Calculations on an O atom (bonded to 1 In and 3 Zn; 2.73 Å from the defect) at two interstitial H from a split H2 (charge 0; as one H on metal and a hydroxyl; the metals nearest to either H are Zn at 1.7 Å, Zn at 1.8 Å, In at 2.7 Å, Zn at 2.7 Å and Zn at 2.7 Å) in amorphous In-Ga-Zn oxide (In:Ga:Zn = 5:1:6) with LAK on r²SCAN geometries (remark: such values missed their lab check; a learned potential made the glass) yield a C_Q(¹⁷O) of -2.46 MHz.
Calculations on an O atom (bonded to 1 Ga and 3 Zn; 2.90 Å from the defect) at an O vacancy holding one H (charge +1; as H on metal; the missing O was bonded to 1 Ga and 2 Zn; nearest metals Ga at 1.7 Å, Zn at 1.9 Å, Zn at 2.1 Å, Ga at 3.2 Å and Zn at 3.2 Å) in amorphous gallium zinc oxide with an atomic Ga:Zn ratio of 1:5 with LAK on r²SCAN geometries (remark: such values missed their lab check; a learned potential made the glass) yield a C_Q(¹⁷O) of -1.89 MHz.
With LAK on r²SCAN geometries, we obtain for an O atom (bonded to 2 In and 2 Zn at 1.90 to 2.21 Å) in amorphous In-Zn oxide (In:Zn = 1:1) (defect-free, quenched sample 5) (remark: such values missed their lab check; a learned potential made the glass) a C_Q(¹⁷O) of -1.25 MHz.
With HSE06 on r²SCAN geometries, we obtain for an O atom (bonded to 3 In and 1 Zn; 3.67 Å from the defect) at an O vacancy (charge 0; the missing O was bonded to 2 In and 2 Zn; nearest metals In at 1.7 Å, Zn at 2.1 Å, Zn at 2.4 Å, In at 2.6 Å and Zn at 3.2 Å) in amorphous In-Zn oxide (In:Zn = 1:2) (remark: such values missed their lab check; a learned potential made the glass; it may ionize in a larger cell) a C_Q(¹⁷O) of -2.93 MHz.
Calculations on an O atom (bonded to 1 In, 1 Ga and 2 Zn; 2.81 Å from the defect) at two interstitial H from a split H2 (charge 0; as one H on metal and a hydroxyl; the metals nearest to either H are Zn at 1.7 Å, In at 2.1 Å, Zn at 2.5 Å, Zn at 2.5 Å and In at 2.7 Å) in a-InGaZnO4 (cooling rate 270 K/ps) with DFT-r2SCAN (remark: such values missed their lab check; a learned potential made the glass) yield a C_Q(¹⁷O) of 5.58 MHz and an electric-field-gradient (EFG) asymmetry η of 0.77.
With r²SCAN with semicore states, we obtain for an O atom (bonded to 3 Ga at 1.89 to 1.90 Å) in amorphous indium gallium oxide with an atomic In:Ga ratio of 1:5 (undefected host, quenched structure no. 4) (remark: such values missed their lab check; a learned potential made the glass) a C_Q(¹⁷O) of 4.73 MHz.
With DFT-r2SCAN, we obtain for an O atom (bonded to 2 In and 1 Ga; 2.51 Å from the defect) at an O vacancy with one H 3.6 Å away (charge -1; as H on metal; the missing O was bonded to 3 In; the metals nearest to the vacant site are Ga at 1.7 Å, In at 1.7 Å, In at 2.3 Å, In at 3.1 Å and In at 3.1 Å) in amorphous In-Ga-Zn oxide (In:Ga:Zn = 3:1:1) (remark: such values missed their lab check; a learned potential made the glass; it may ionize in a larger cell; metals trap two of the electrons, and in HSE06 such forms are almost never as stable as charge +1) a C_Q(¹⁷O) of 4.51 MHz and an electric-field-gradient (EFG) asymmetry η of 0.33.
With DFT-r2SCAN, we obtain for an O atom (bonded to 2 Ga and 2 Zn; to 2 Ga and 1 Zn without the defect; 2.80 Å from the defect) at an O vacancy (charge 0; the missing O was bonded to 2 Ga and 1 Zn; nearest metals Ga at 1.0 Å, Ga at 2.0 Å, Zn at 2.4 Å, Zn at 3.1 Å and Zn at 3.6 Å) in amorphous In-Ga-Zn oxide (In:Ga:Zn = 1:3:6) (remark: such values missed their lab check; a learned potential made the glass) a C_Q(¹⁷O) of -3.86 MHz and an electric-field-gradient (EFG) asymmetry η of 0.38.
Calculations on an O atom (bonded to 2 In and 2 Zn; 3.21 Å from the defect) at an O vacancy (charge +2; the missing O was bonded to 2 In and 2 Zn; nearest metals In at 2.2 Å, Zn at 2.2 Å, In at 2.4 Å, Zn at 2.5 Å and Zn at 3.2 Å) in amorphous indium zinc oxide with an atomic In:Zn ratio of 1:5 with LAK on r²SCAN geometries (remark: such values missed their lab check; a learned potential made the glass; the structure isn't a minimum in HSE06) yield a C_Q(¹⁷O) of 4.41 MHz.
Calculations on an O atom (bonded to 2 In, 1 Ga and 1 Zn; 3.32 Å from the defect) at interstitial H (charge -1; as a hydroxyl; nearest metals In at 2.3 Å, Ga at 2.5 Å, Ga at 2.6 Å, Ga at 2.7 Å and Zn at 3.0 Å) in amorphous 2:3:1 indium-gallium-zinc oxide with LAK on r²SCAN geometries (remark: such values missed their lab check; a learned potential made the glass; metals trap two of the electrons, and in HSE06 such forms are almost never as stable as charge +1; includes a lasting rearrangement of the glass) yield a C_Q(¹⁷O) of 3.46 MHz.
Calculations on an O atom (bonded to 2 Ga and 2 Zn; 3.76 Å from the defect) at interstitial H (charge +1; as a hydroxyl; nearest metals Ga at 2.4 Å, Zn at 2.5 Å, Zn at 2.6 Å, Zn at 2.8 Å and Ga at 2.9 Å) in amorphous Ga-Zn oxide (Ga:Zn = 1:2) with DFT-r2SCAN (remark: such values missed their lab check; a learned potential made the glass; includes a lasting rearrangement of the glass) yield a C_Q(¹⁷O) of -3.51 MHz and an electric-field-gradient (EFG) asymmetry η of 0.21.
With HSE06 on r²SCAN geometries, we obtain for an O atom (neighbours Zn at 2.02 Å (which has 4 O), In at 2.04 Å (4 O), Zn at 2.13 Å (4 O), In at 2.23 Å (6 O); 2.51 Å from the defect) at an O vacancy (charge +2; the missing O was bonded to 2 In and 2 Zn; nearest metals In at 2.1 Å, Zn at 2.2 Å, In at 2.6 Å, Zn at 2.8 Å and In at 3.4 Å) in amorphous 5:1:3 indium-gallium-zinc oxide (remark: such values missed their lab check; a learned potential made the glass) a C_Q(¹⁷O) of 3.85 MHz and an electric-field-gradient (EFG) asymmetry η of 0.34.
Calculations on an O atom (bonded to 3 Ga at 1.87 to 1.91 Å) in amorphous gallium zinc oxide with an atomic Ga:Zn ratio of 5:1 (undefected host, quenched structure no. 4) with r²SCAN with semicore states (remark: such values missed their lab check; a learned potential made the glass) yield a C_Q(¹⁷O) of 5.67 MHz.
With DFT-r2SCAN, we obtain for an O atom (bonded to 2 In, 1 Ga and 1 Zn; 2.85 Å from the defect) at an O vacancy with two H 3.6 and 3.9 Å away (charge +2; as one H on metal and a hydroxyl; the missing O was bonded to 1 In and 3 Zn; the metals nearest to the vacant site are Zn at 1.7 Å, Zn at 2.2 Å, Zn at 2.2 Å, In at 2.5 Å and Zn at 3.0 Å) in amorphous 2:1:3 indium-gallium-zinc oxide (remark: such values missed their lab check; a learned potential made the glass) a C_Q(¹⁷O) of 1.38 MHz and an electric-field-gradient (EFG) asymmetry η of 0.86.
Calculations on an O atom (bonded to 4 In; 3.08 Å from the defect) at interstitial H (charge +1; as a hydroxyl; nearest metals In at 2.5 Å, In at 2.6 Å, In at 2.7 Å, In at 2.8 Å and Zn at 2.9 Å) in amorphous indium zinc oxide with an atomic In:Zn ratio of 5:1 with LAK on r²SCAN geometries (remark: such values missed their lab check; a learned potential made the glass) yield a C_Q(¹⁷O) of -1.37 MHz.
With DFT-r2SCAN, we obtain for an O atom (bonded to 4 In; 3.42 Å from the defect) at interstitial H (charge -1; as a hydroxyl; nearest metals In at 2.3 Å, In at 2.6 Å, In at 2.7 Å, In at 2.9 Å and In at 3.0 Å) in amorphous form of In2O3 (remark: such values missed their lab check; a learned potential made the glass; metals trap two of the electrons, and in HSE06 such forms are almost never as stable as charge +1; includes a lasting rearrangement of the glass) a C_Q(¹⁷O) of -2.28 MHz and an electric-field-gradient (EFG) asymmetry η of 0.87.